First-principles data

| Crystal | Case | Theory | Remark | Result |
|---|---|---|---|---|
| SiO2/Si(110) | Si dangling bond (backed by three Si, a centre of the Pb family) near the interface, 0.7 Å into the Si from interface 2, total charge 0, reaction: Si• + H2O → Si-OH + H | LC-ωPBE | one path at one site in one model; the bonds that change differ from those named; the released atom ends up bonded, not free; not checked against measurements | transition-state energy, ETS, with the bare neutral dangling bond and H2O in the gas phase as the energy zero 1.40 eV |
| isolated neutral Sn–Pb atom pair | head-on approach along the lowest potential curve found, at the stated c.m. energy | scalar-relativistic MP2 | not checked against measurements; lacks spin-orbit coupling, which matters here | classical turning point at 1 eV 2.082 Å; classical turning point at 3 eV 1.974 Å; classical turning point at 10 eV 1.782 Å; classical turning point at 30 eV 1.554 Å; classical turning point at 100 eV 1.283 Å |